Computed values

BaBi<sub>2</sub>Zn<sub>2</sub> in I4/mmm / DFT-r2SCAN / magnetic moment 0.00 μ_B/atom